Simulation summary

compound; symmetry; case; method; remark; result; observed
SnGeSi4; Cm, No. 8; -; SCAN; -; near-Fermi-level density of states (DOS, window half-width ≈ 0.4 eV) 0.029 states/eV per atom; -
HfZrGe2O8; C2, No. 5; neutral O vacancy (site 2 of 2), vs. pure elements, 24 atoms/cell; GGA-PBEsol; doubtful: it relaxed to a cell whose proportions differ from the given one's by over 8%; defect formation enthalpy ΔH_f 4.09 eV; -
GaInAsSb; P3m1, No. 156; (11-20) facet, 4.3 Å thick; GGA-PBE; doubtful: it includes the strain energy of another functional's geometry; surface energy σ 0.35 J/m2; -
alpha-germanium telluride; -; (11-20) facet, 10.4 Å thick; GGA-PBEsol; doubtful: it includes the strain energy of another functional's geometry; surface energy σ 0.41 J/m2; -
Ga3Ge2; R-3m, No. 166; (10-11) facet, 5.3 Å thick; r²SCAN; doubtful: it includes the strain energy of another functional's geometry; surface energy σ 0.25 J/m2; -
Cd4Se3Te; P4/mmm, No. 123; -; r²SCAN; -; "lattice parameter along the a axis 4.103 Å; cell parameter along the c axis 11.60 Å"; -
CdO; Fm-3m; -; r²SCAN; doubtful: it includes the strain energy of another functional's geometry; E_form -1.26 eV/atom; formation enthalpy -61.7 kcal/mol (monteponite, 298 K)
Cu3Au-type PtCu3; -; (111) facet, 10.8 Å thick; GGA-PBE; -; "mean nearest-neighbour (NN) spacing 2.611 Å; slab thickness between the outermost nuclei 8.572 Å; min. internuclear distance 2.595 Å"; -
TiMo; -; (001)-oriented slab, slab thickness ca. 10 Å, Miller indices {211} referred to the underlying cubic lattice; GGA-PBEsol; -; WF 3.52 eV; -
ScGaN2; C2/m, No. 12; -; GGA-PBE; -; "mean electronic dielectric constant ε_∞ 9.768; orientationally averaged refractive index in the long-wavelength limit 3.125"; -
MgZnO2; P3m1; (11-20) surface, 4.9 Å film; PBE0@PBE; -; CBM depth below vacuum 2.79 eV; -
CdSe (cadmium selenide); -; (110)-oriented slab, slab thickness of about 13 Å; DFT-LDA; -; CBM depth below vacuum 5.00 eV; -
Zr2Fe; I4/mcm, No. 140; (101) facet, 8.3 Å thick; r²SCAN; -; WF 3.73 eV; -
CsICl2 (cesium dichloroiodide); R-3m, No. 166; (11-20) facet, 12.0 Å thick; PBE+D3; doubtful: it includes the strain energy of another functional's geometry; surface energy σ 0.15 J/m2; -
Zn4Se3Te; P1; -; DFT-LDA; -; electron effective mass m* 0.09 mₑ; -
ScAu3; P6_3/mmc, No. 194; (0001) facet, 9.6 Å thick; DFT-LDA; doubtful; near-Fermi-level density of states (DOS, window half-width ≈ 0.2 eV) 0.677 states/eV per atom; -
L12 Fe3Ni; -; (111) facet, 8.0 Å thick; WC; doubtful: it includes the strain energy of another functional's geometry; surface energy σ 2.45 J/m2; -
MgHf2Zr; Pmm2, No. 25; neutral Zr antisite on the Hf site (site 3 of 4), supercell size: 24 atoms; GGA-PBEsol; -; "average outward relaxation of the first-neighbor shell around the defect 0.006 Å; maximum displacement of a host atom from its unrelaxed position 0.015 Å"; -
SnSi5C6; P3m1, No. 156; Al incorporated on the Si sublattice (site 5 of 5), substitution level 1/15; GGA-PBE; -; "lattice parameter along the a axis 3.178 Å; cell parameter along the c axis 15.74 Å; mean distance between the dopant and its 4 nearest neighbours 2.020 Å; per-atom volume change ΔV/V_0 0.453 %"; -
SnSiTe; -; ultrathin sheet; PW91; -; near-Fermi-level density of states (DOS, window half-width ≈ 0.4 eV) 0.461 states/eV per atom; -
dhcp cobalt; -; (0001) facet, 4.0 Å thick; GGA-PBE; -; "mean nearest-neighbour (NN) spacing 2.391 Å; slab thickness between the outermost nuclei 1.911 Å; min. internuclear distance 2.391 Å"; -
NaLiTaNbO6; R3, No. 146; neutral Nb antisite on the Na site, supercell size: 40 atoms; r²SCAN; -; "total spin moment per cell 2 Bohr magnetons; highest spin moment of any atom 0.875 Bohr magnetons"; -
PdNiAl3; P3m1; (11-20) surface, 8.1 Å film; GGA-PBE; doubtful: it includes the strain energy of another functional's geometry; surface energy σ 1.59 J/m2; -
Hf2S2TeSe; -; ultrathin sheet; HSE; -; computed E_g 0.70 eV; -